DFT results

* Ga4N3As [P3m1], +3% uniaxial strain along [1-100]: optB88-vdW D(E) averaged from about 0.2 eV below to about 0.2 eV above EF 0.097 states/eV per atom